Relaxed structures from a DFT study of P on Si's site at the Si core of the Frank partial of vacancy type in SiC (P63mc)

They can include metastable forms and reference structures, such as a clean host or a free molecule. Learned potentials proposed many of the starting structures, and made any amorphous part.

The defect in the dipole's cell (C360PSi359, charge -1), relaxed in r2SCAN:
720
Lattice="15.9459 -19.0004 0.0069 16.0182 19.0004 0.1043 0 0 12.3107" pbc="T T T"
C 14.196 -6.487 0.045
Si 24.797 -8.041 0.067
C 19.482 -6.546 0.061
Si 15.981 -5.928 0.059
Si 21.235 -5.863 0.068
C 16.029 -4.059 0.087
C 21.258 -4.001 0.073
C 10.707 -3.708 0.061
Si 17.793 -3.434 0.088
Si 12.547 -3.336 0.09
Si 22.985 -3.304 0.085
C 17.868 -1.565 0.111
Si 16.13 -0.933 0.129
Si 21.344 -0.9 0.1
C 16.112 0.931 0.148
C 21.243 0.915 0.141
Si 19.527 1.542 0.131
C 8.986 2.866 0.114
C 14.289 3.412 0.142
C 19.49 3.417 0.113
Si 10.732 3.747 0.143
Si 21.259 3.964 0.103
Si 16.032 4.056 0.125
C 10.688 5.607 0.108
Si 7.118 5.748 0.064
C 21.28 5.837 0.091
C 16.009 5.931 0.106
Si 12.458 6.377 0.108
Si 17.774 6.566 0.097
C 7.128 7.656 0.063
C 12.468 8.257 0.091
C 17.768 8.462 0.083
Si 10.66 8.684 0.084
Si 15.993 9.077 0.085
C 10.662 10.568 0.068
C 12.687 -1.51 0.165
Si 10.977 -0.869 0.22
Si 14.382 1.551 0.178
C 11.037 0.92 0.276
Si 9.219 1.024 0.388
Si 6.354 0.229 1.224
C 7.997 -3.32 1.408
Si 4.456 -2.308 1.426
C 4.493 -0.358 1.354
Si 0.792 0.324 1.449
C 16.788 -16.753 1.486
C 18.622 -14.199 1.525
C 13.241 -14.035 1.518
Si 15.035 -13.487 1.524
Si 20.408 -13.517 1.549
C 15.046 -11.568 1.547
C 9.734 -11.101 1.527
Si 13.288 -10.822 1.542
C 7.945 -8.391 1.506
Si 11.513 -8.148 1.541
C 6.164 -5.678 1.481
Si 7.969 -5.228 1.465
C 2.627 -2.903 1.457
C 6.349 2.286 1.48
Si 2.666 2.878 1.478
C 20.404 -11.586 1.573
Si 18.609 -10.995 1.562
C 18.599 -9.095 1.578
C 13.267 -8.929 1.556
C 23.924 -8.745 1.603
Si 16.83 -8.455 1.574
Si 22.117 -8.304 1.594
C 16.844 -6.567 1.595
C 22.116 -6.437 1.604
C 11.519 -6.265 1.556
Si 18.61 -5.935 1.603
Si 13.338 -5.831 1.586
Si 23.86 -5.707 1.609
C 18.647 -4.065 1.62
C 13.396 -3.982 1.625
C 23.838 -3.891 1.611
Si 15.181 -3.416 1.631
Si 20.397 -3.4 1.622
Si 9.816 -3.012 1.603
Si 25.466 -2.945 1.612
C 29.093 -2.93 1.587
C 20.488 -1.547 1.638
Si 24.215 -1.055 1.608
Si 18.729 -0.932 1.65
C 30.903 -0.305 1.578
C 25.302 0.463 1.567
Si 27.196 0.532 1.587
C 27.38 2.522 1.603
Si 29.191 3.027 1.604
Si 8.037 3.309 1.628
C 22.101 3.345 1.642
Si 23.887 3.78 1.61
C 8.03 5.22 1.615
C 23.939 5.638 1.613
C 18.641 5.928 1.637
Si 25.758 5.996 1.621
Si 9.778 6.099 1.64
Si 15.127 6.537 1.643
Si 20.422 6.494 1.629
C 9.798 7.985 1.625
Si 7.983 8.376 1.605
C 15.121 8.426 1.627
C 20.419 8.383 1.618
Si 23.995 8.715 1.618
Si 13.329 8.945 1.627
Si 18.658 9.071 1.62
C 13.315 10.849 1.611
C 18.641 10.973 1.607
Si 11.508 11.308 1.605
Si 22.202 11.409 1.605
Si 16.859 11.632 1.607
C 11.487 13.234 1.593
C 16.839 13.556 1.594
Si 13.214 14.098 1.594
Si 18.638 14.172 1.585
Si 14.968 16.76 1.576
C 15.273 -1.553 1.668
Si 13.547 -0.914 1.701
C 13.559 0.928 1.729
C 18.674 0.927 1.67
Si 22.195 1.478 1.69
Si 16.949 1.561 1.681
C 11.675 3.323 1.692
C 16.891 3.439 1.665
Si 13.408 3.991 1.678
Si 18.645 4.049 1.652
C 13.37 5.844 1.65
C 9.947 -1.179 1.789
Si 11.823 1.508 1.789
C 8.76 -0.07 2.037
C 7.281 -0.562 2.609
Si 7.179 -2.513 2.902
Si 3.566 0.304 2.929
C 14.05 -16.691 3.034
Si 15.876 -16.098 3.032
Si 8.847 -7.854 3.045
C 8.832 -5.952 3.022
Si 5.312 -4.951 3.013
C 5.344 -3.005 2.974
C 1.722 -0.325 2.974
C 3.589 2.237 3.008
Si 5.405 2.908 3.029
C 15.919 -14.171 3.058
Si 17.715 -13.556 3.068
Si 12.386 -13.298 3.06
C 17.721 -11.636 3.095
C 12.389 -11.381 3.077
Si 15.944 -10.968 3.09
Si 21.265 -10.884 3.121
Si 10.638 -10.573 3.068
C 15.937 -9.073 3.107
C 21.253 -8.996 3.127
C 10.601 -8.678 3.075
Si 14.178 -8.365 3.101
Si 19.473 -8.433 3.123
Si 24.798 -8.035 3.144
C 14.196 -6.487 3.122
C 19.48 -6.547 3.14
C 24.798 -6.165 3.144
Si 15.981 -5.928 3.136
Si 21.233 -5.862 3.145
Si 10.66 -5.573 3.094
Si 26.514 -5.25 3.145
C 10.707 -3.708 3.138
C 26.488 -3.324 3.134
Si 28.156 -2.314 3.134
C 23.147 -1.421 3.146
C 28.084 -0.269 3.124
Si 29.966 0.356 3.122
Si 24.459 1.263 3.09
C 24.714 3.099 3.143
Si 26.546 3.32 3.147
C 5.385 4.872 3.08
Si 7.118 5.748 3.142
C 7.128 7.656 3.141
C 10.663 10.571 3.145
C 21.304 10.841 3.145
C 15.972 10.983 3.149
Si 14.173 11.558 3.148
Si 19.539 11.582 3.143
C 14.142 13.5 3.135
C 19.527 13.504 3.127
Si 15.926 14.19 3.131
C 15.898 16.118 3.116
Si 17.725 16.751 3.099
C 16.03 -4.059 3.164
C 21.25 -4.001 3.157
Si 17.794 -3.435 3.165
Si 12.548 -3.336 3.168
Si 22.985 -3.305 3.152
C 17.868 -1.565 3.188
C 12.687 -1.51 3.243
Si 16.13 -0.933 3.206
Si 21.347 -0.899 3.18
C 16.112 0.931 3.225
C 21.24 0.918 3.219
Si 19.525 1.544 3.209
C 8.986 2.866 3.191
C 14.289 3.412 3.219
C 19.489 3.418 3.191
Si 10.732 3.748 3.22
Si 21.258 3.966 3.181
Si 16.032 4.056 3.203
C 26.611 5.25 3.159
C 10.688 5.608 3.186
C 21.28 5.838 3.168
C 16.009 5.931 3.183
Si 23.08 6.315 3.156
Si 12.458 6.378 3.186
Si 17.774 6.566 3.175
C 23.078 8.197 3.156
C 12.468 8.258 3.169
C 17.768 8.462 3.161
Si 10.661 8.687 3.162
Si 21.324 8.946 3.155
Si 15.993 9.078 3.163
Si 10.977 -0.869 3.297
Si 14.382 1.551 3.255
C 11.037 0.919 3.354
Si 9.219 1.024 3.465
Si 6.354 0.229 4.302
C 4.493 -0.358 4.432
Si 7.969 -5.228 4.543
C 7.997 -3.32 4.485
C 2.624 -2.903 4.535
Si 4.455 -2.308 4.504
Si 0.791 0.324 4.527
C 16.788 -16.753 4.564
C 18.622 -14.2 4.603
C 13.241 -14.035 4.595
Si 15.035 -13.488 4.602
Si 20.408 -13.518 4.627
C 15.046 -11.568 4.624
C 9.734 -11.1 4.605
Si 18.609 -10.996 4.64
Si 13.288 -10.822 4.62
C 13.267 -8.928 4.634
C 7.945 -8.391 4.584
Si 11.514 -8.148 4.619
C 11.519 -6.265 4.633
C 6.164 -5.678 4.558
C 25.294 0.465 4.639
C 6.349 2.286 4.558
Si 2.666 2.878 4.556
C 20.404 -11.587 4.651
C 18.599 -9.096 4.656
C 23.925 -8.745 4.68
Si 16.829 -8.456 4.652
Si 22.118 -8.303 4.671
C 16.843 -6.567 4.673
C 22.117 -6.437 4.681
Si 18.608 -5.935 4.68
Si 13.339 -5.831 4.663
Si 23.862 -5.704 4.683
C 18.644 -4.065 4.7
C 13.397 -3.982 4.703
C 23.842 -3.888 4.686
Si 15.182 -3.416 4.708
Si 20.393 -3.4 4.699
Si 9.816 -3.012 4.681
Si 25.482 -2.949 4.684
C 29.106 -2.929 4.674
C 15.273 -1.553 4.746
C 20.483 -1.546 4.717
Si 24.216 -1.063 4.677
Si 18.728 -0.932 4.728
C 30.903 -0.305 4.656
Si 27.191 0.53 4.661
C 18.672 0.927 4.748
C 27.378 2.523 4.681
Si 29.19 3.026 4.681
Si 8.037 3.309 4.705
C 22.099 3.348 4.72
C 16.891 3.44 4.742
Si 23.886 3.783 4.688
Si 18.645 4.049 4.73
C 8.03 5.221 4.692
C 23.938 5.64 4.692
C 13.37 5.844 4.728
C 18.641 5.929 4.715
Si 25.758 5.996 4.699
Si 9.778 6.1 4.717
Si 15.127 6.537 4.72
Si 20.422 6.494 4.707
C 9.798 7.986 4.703
Si 7.983 8.377 4.682
C 15.122 8.425 4.705
C 20.419 8.384 4.696
Si 23.995 8.714 4.695
Si 13.33 8.945 4.704
Si 18.658 9.071 4.697
C 13.317 10.847 4.689
C 18.641 10.973 4.685
Si 11.509 11.309 4.684
Si 22.202 11.409 4.683
Si 16.858 11.633 4.685
C 11.491 13.225 4.678
C 16.838 13.556 4.672
Si 13.213 14.099 4.675
Si 18.637 14.172 4.662
Si 14.969 16.76 4.658
Si 13.548 -0.914 4.778
C 13.559 0.928 4.806
Si 22.19 1.481 4.769
Si 16.948 1.561 4.759
C 11.676 3.323 4.77
Si 13.408 3.991 4.755
C 9.947 -1.179 4.867
Si 11.823 1.508 4.866
C 8.76 -0.069 5.115
C 7.281 -0.562 5.686
Si 7.179 -2.513 5.979
Si 3.566 0.304 6.006
C 14.05 -16.691 6.111
Si 15.876 -16.098 6.109
C 15.919 -14.172 6.136
Si 17.715 -13.556 6.146
Si 12.385 -13.298 6.138
Si 10.638 -10.573 6.146
Si 8.847 -7.854 6.123
C 8.832 -5.952 6.099
Si 5.312 -4.951 6.09
C 5.344 -3.005 6.052
C 1.722 -0.325 6.052
C 3.589 2.237 6.085
Si 5.405 2.908 6.106
C 17.721 -11.636 6.173
C 12.389 -11.382 6.155
Si 15.944 -10.969 6.168
Si 21.265 -10.884 6.198
C 15.937 -9.073 6.185
C 21.253 -8.996 6.205
C 10.601 -8.678 6.152
Si 14.178 -8.365 6.179
Si 19.473 -8.433 6.2
Si 24.798 -8.035 6.22
C 14.196 -6.487 6.2
C 19.48 -6.547 6.217
C 24.798 -6.165 6.221
Si 15.981 -5.928 6.214
Si 21.233 -5.862 6.22
Si 10.66 -5.573 6.172
Si 26.514 -5.25 6.223
C 16.03 -4.059 6.243
C 21.25 -4.001 6.234
C 10.707 -3.708 6.216
Si 17.794 -3.435 6.244
Si 12.548 -3.336 6.246
Si 22.984 -3.305 6.22
C 26.488 -3.324 6.232
Si 28.156 -2.314 6.214
C 23.147 -1.42 6.223
C 28.082 -0.269 6.201
Si 29.965 0.356 6.198
Si 24.455 1.263 6.162
C 24.713 3.098 6.22
Si 26.545 3.319 6.223
C 5.385 4.872 6.158
C 26.61 5.249 6.236
Si 7.118 5.748 6.219
C 21.279 5.839 6.247
Si 23.08 6.315 6.234
C 7.128 7.656 6.218
C 23.078 8.197 6.234
C 12.468 8.258 6.246
C 17.768 8.462 6.239
Si 10.661 8.687 6.24
Si 21.324 8.946 6.233
Si 15.993 9.078 6.24
C 10.663 10.571 6.225
C 21.304 10.841 6.223
C 15.972 10.983 6.227
Si 14.173 11.558 6.226
Si 19.539 11.582 6.221
C 14.142 13.5 6.217
C 19.527 13.504 6.204
Si 15.926 14.19 6.21
C 15.898 16.118 6.198
Si 17.725 16.751 6.179
C 17.868 -1.565 6.267
C 12.687 -1.51 6.321
Si 16.13 -0.933 6.284
Si 21.346 -0.899 6.255
C 16.111 0.931 6.303
C 21.237 0.917 6.296
Si 19.523 1.544 6.286
Si 14.382 1.551 6.333
C 8.986 2.866 6.269
C 14.289 3.412 6.297
C 19.489 3.418 6.269
Si 10.732 3.748 6.298
Si 21.257 3.966 6.259
Si 16.032 4.056 6.281
C 10.688 5.608 6.263
C 16.009 5.931 6.261
Si 12.458 6.377 6.263
Si 17.774 6.567 6.253
Si 10.977 -0.869 6.375
C 11.037 0.919 6.432
Si 9.219 1.024 6.543
Si 6.354 0.229 7.38
C 4.493 -0.358 7.509
C 16.788 -16.753 7.641
C 6.164 -5.678 7.636
Si 7.969 -5.228 7.62
C 7.997 -3.32 7.563
C 2.627 -2.903 7.612
Si 4.456 -2.308 7.581
Si 0.792 0.324 7.604
C 6.349 2.286 7.635
Si 2.666 2.878 7.634
C 18.622 -14.2 7.681
C 13.241 -14.036 7.673
Si 15.035 -13.488 7.679
Si 20.408 -13.517 7.704
C 15.046 -11.568 7.702
C 20.404 -11.587 7.729
C 9.734 -11.101 7.682
Si 18.609 -10.995 7.718
Si 13.288 -10.822 7.697
C 18.599 -9.095 7.734
C 13.267 -8.929 7.711
Si 16.83 -8.456 7.73
C 7.945 -8.391 7.662
Si 22.117 -8.304 7.748
Si 11.513 -8.148 7.697
C 11.519 -6.265 7.711
Si 13.338 -5.831 7.741
Si 24.215 -1.055 7.746
C 30.902 -0.305 7.733
C 25.297 0.465 7.714
Si 27.193 0.532 7.736
C 16.839 13.556 7.749
Si 18.638 14.172 7.74
Si 14.968 16.76 7.739
C 23.924 -8.745 7.757
C 16.844 -6.567 7.751
C 22.116 -6.437 7.759
Si 18.609 -5.935 7.758
Si 23.86 -5.707 7.756
C 18.647 -4.065 7.78
C 13.396 -3.982 7.781
C 23.837 -3.891 7.761
Si 15.181 -3.416 7.786
Si 20.397 -3.4 7.776
Si 9.816 -3.012 7.758
Si 25.465 -2.945 7.757
C 29.093 -2.93 7.761
C 15.273 -1.553 7.823
C 20.487 -1.547 7.795
Si 18.728 -0.932 7.806
C 18.672 0.927 7.825
Si 22.189 1.478 7.841
Si 16.947 1.561 7.837
C 27.379 2.522 7.758
Si 29.191 3.026 7.758
Si 8.037 3.309 7.783
C 11.675 3.323 7.848
C 22.099 3.345 7.798
C 16.891 3.439 7.82
Si 23.886 3.779 7.767
Si 13.408 3.991 7.833
Si 18.645 4.049 7.808
C 8.03 5.22 7.77
C 23.938 5.637 7.771
C 13.37 5.844 7.805
C 18.641 5.928 7.793
Si 25.757 5.995 7.777
Si 9.778 6.099 7.795
Si 15.127 6.537 7.798
Si 20.422 6.494 7.785
C 9.798 7.985 7.78
Si 7.983 8.376 7.759
C 15.122 8.426 7.782
C 20.419 8.383 7.774
Si 23.995 8.714 7.773
Si 13.329 8.945 7.782
Si 18.658 9.071 7.775
C 13.316 10.849 7.767
C 18.641 10.973 7.763
Si 11.508 11.308 7.764
Si 22.202 11.409 7.76
Si 16.859 11.632 7.762
C 11.487 13.234 7.763
Si 13.214 14.098 7.756
C 9.947 -1.179 7.944
Si 13.547 -0.914 7.856
C 13.559 0.928 7.884
Si 11.823 1.508 7.944
C 8.761 -0.069 8.193
C 7.281 -0.562 8.764
C 5.345 -3.005 9.129
Si 7.18 -2.513 9.057
C 1.723 -0.325 9.129
Si 3.567 0.305 9.084
C 14.05 -16.69 9.189
Si 15.877 -16.098 9.187
C 15.919 -14.171 9.214
Si 17.715 -13.556 9.223
Si 12.385 -13.299 9.215
C 12.388 -11.382 9.233
Si 15.944 -10.969 9.245
Si 10.638 -10.573 9.224
C 10.601 -8.679 9.23
Si 8.847 -7.854 9.2
C 8.832 -5.952 9.177
Si 10.66 -5.573 9.249
Si 5.312 -4.951 9.168
Si 24.459 1.254 9.24
C 3.589 2.237 9.163
Si 5.405 2.908 9.184
C 5.385 4.872 9.236
C 17.72 -11.636 9.25
Si 21.265 -10.883 9.276
C 15.937 -9.073 9.263
C 21.254 -8.993 9.284
Si 14.178 -8.365 9.256
Si 19.473 -8.433 9.278
Si 24.797 -8.042 9.298
C 14.196 -6.487 9.278
C 19.482 -6.546 9.296
C 24.795 -6.168 9.298
Si 15.981 -5.928 9.292
Si 21.235 -5.863 9.297
Si 26.507 -5.27 9.308
C 16.029 -4.059 9.32
C 21.258 -4.001 9.318
C 10.707 -3.708 9.294
Si 17.793 -3.434 9.321
Si 12.547 -3.336 9.323
Si 22.985 -3.304 9.287
Si 28.163 -2.295 9.303
C 17.868 -1.565 9.344
C 23.158 -1.428 9.304
Si 21.343 -0.9 9.334
C 28.085 -0.266 9.28
Si 29.971 0.359 9.276
C 8.986 2.866 9.347
C 24.715 3.09 9.301
Si 26.546 3.317 9.301
C 19.49 3.417 9.347
Si 21.258 3.964 9.337
C 26.61 5.247 9.314
C 10.688 5.607 9.341
Si 7.118 5.748 9.297
C 21.28 5.837 9.325
C 16.009 5.931 9.339
Si 23.08 6.315 9.312
Si 12.458 6.377 9.341
Si 17.774 6.566 9.331
C 7.128 7.656 9.296
C 23.078 8.196 9.311
C 12.468 8.257 9.324
C 17.768 8.462 9.317
Si 10.661 8.684 9.317
Si 21.324 8.946 9.311
Si 15.993 9.077 9.318
C 10.662 10.568 9.302
C 21.304 10.841 9.301
C 15.973 10.982 9.304
Si 14.175 11.556 9.303
Si 19.539 11.582 9.299
C 14.145 13.498 9.293
C 19.527 13.504 9.282
Si 15.929 14.189 9.287
C 15.903 16.117 9.274
Si 17.728 16.751 9.255
C 26.437 -3.313 9.352
C 12.687 -1.51 9.398
Si 16.129 -0.933 9.362
C 16.111 0.931 9.381
C 21.239 0.914 9.372
Si 19.524 1.543 9.363
Si 14.382 1.551 9.411
C 14.289 3.412 9.375
Si 10.732 3.747 9.376
Si 16.032 4.056 9.358
Si 10.977 -0.869 9.453
C 11.037 0.919 9.509
Si 9.219 1.024 9.621
Si 6.354 0.229 10.457
C 7.997 -3.32 10.64
C 4.493 -0.358 10.587
C 16.789 -16.752 10.719
C 7.945 -8.391 10.74
C 6.164 -5.678 10.714
Si 7.969 -5.228 10.698
C 2.628 -2.903 10.69
Si 4.457 -2.308 10.659
Si 0.794 0.325 10.682
C 6.349 2.286 10.713
Si 2.667 2.878 10.711
C 18.622 -14.199 10.758
C 13.24 -14.036 10.751
Si 15.034 -13.488 10.757
Si 20.408 -13.517 10.782
C 15.046 -11.569 10.78
C 20.404 -11.587 10.806
C 9.734 -11.101 10.76
Si 18.609 -10.995 10.795
Si 13.288 -10.822 10.775
C 18.599 -9.095 10.811
C 13.267 -8.929 10.789
C 23.925 -8.745 10.835
Si 16.829 -8.455 10.807
Si 22.12 -8.301 10.826
Si 11.513 -8.149 10.774
C 16.844 -6.567 10.828
C 22.123 -6.427 10.837
C 11.519 -6.265 10.789
Si 18.609 -5.934 10.836
Si 13.338 -5.831 10.819
Si 23.873 -5.715 10.838
C 23.881 -3.871 10.84
Si 9.816 -3.012 10.836
P 25.447 -2.941 10.839
C 29.107 -2.928 10.829
Si 24.173 -1.034 10.833
C 30.905 -0.304 10.811
C 25.309 0.432 10.797
Si 27.2 0.53 10.817
C 27.378 2.519 10.836
Si 29.191 3.026 10.837
Si 23.887 3.779 10.844
C 8.03 5.22 10.848
C 23.938 5.637 10.848
Si 7.982 8.375 10.837
C 13.318 10.845 10.844
C 18.641 10.973 10.84
Si 11.51 11.3 10.84
Si 22.203 11.409 10.838
Si 16.859 11.632 10.84
C 11.492 13.221 10.833
C 16.84 13.555 10.827
Si 13.218 14.095 10.83
Si 18.639 14.172 10.818
Si 14.976 16.761 10.813
C 18.646 -4.064 10.855
C 13.396 -3.982 10.858
Si 15.181 -3.416 10.864
Si 20.393 -3.399 10.854
C 15.273 -1.553 10.901
C 20.485 -1.547 10.872
Si 13.547 -0.914 10.934
Si 18.726 -0.932 10.883
C 18.674 0.927 10.903
Si 22.189 1.473 10.918
Si 16.948 1.561 10.915
Si 8.037 3.308 10.861
C 11.675 3.323 10.925
C 22.102 3.34 10.875
C 16.891 3.439 10.898
Si 13.408 3.991 10.911
Si 18.645 4.048 10.885
C 13.37 5.844 10.883
C 18.641 5.928 10.871
Si 25.757 5.995 10.854
Si 9.777 6.099 10.873
Si 15.127 6.536 10.876
Si 20.422 6.494 10.862
C 9.797 7.985 10.858
C 15.122 8.424 10.86
C 20.419 8.383 10.852
Si 23.995 8.714 10.851
Si 13.33 8.943 10.86
Si 18.658 9.071 10.853
C 9.947 -1.179 11.022
C 13.559 0.928 10.962
Si 11.823 1.508 11.022
C 8.761 -0.069 11.27
C 7.281 -0.562 11.842
Si 7.18 -2.513 12.135
Si 5.312 -4.951 12.246
C 5.345 -3.005 12.207
C 1.723 -0.325 12.207
Si 3.567 0.305 12.161
C 3.589 2.237 12.241
C 14.051 -16.69 12.267
Si 15.877 -16.097 12.265
C 15.919 -14.171 12.291
Si 17.715 -13.555 12.301
Si 12.385 -13.298 12.293
C 17.72 -11.636 12.328
C 12.389 -11.382 12.31
Si 15.944 -10.969 12.323
Si 10.638 -10.573 12.301
C 15.937 -9.073 12.34
C 10.601 -8.678 12.308
Si 14.178 -8.365 12.334
Si 8.847 -7.854 12.278
C 8.832 -5.952 12.255
Si 10.66 -5.573 12.327
C 26.437 -3.312 12.324
Si 24.466 1.253 12.333
Si 5.405 2.908 12.262
C 5.385 4.872 12.313
Si 17.728 16.751 12.333
Si 21.265 -10.883 12.353
C 21.254 -8.993 12.359
Si 19.473 -8.433 12.355
C 24.795 -6.168 12.377
Si 26.507 -5.27 12.37
Si 28.164 -2.295 12.356
C 23.159 -1.428 12.376
C 28.086 -0.266 12.356
Si 29.971 0.359 12.355
C 24.716 3.091 12.372
Si 26.547 3.318 12.379
C 26.61 5.248 12.392
Si 23.08 6.315 12.389
C 23.078 8.197 12.389
Si 21.324 8.946 12.388
C 21.304 10.841 12.378
C 15.973 10.982 12.382
Si 14.175 11.556 12.381
Si 19.539 11.582 12.376
C 14.145 13.498 12.369
C 19.527 13.504 12.36
Si 15.929 14.189 12.364
C 15.903 16.117 12.351
